First-principles data

Compound	Space group	System	Functional	IP [eV]
GaSc2N3	P-3m1, trigonal	(10-10) surface plane, t_film = 10.8 Å	RPBE	4.15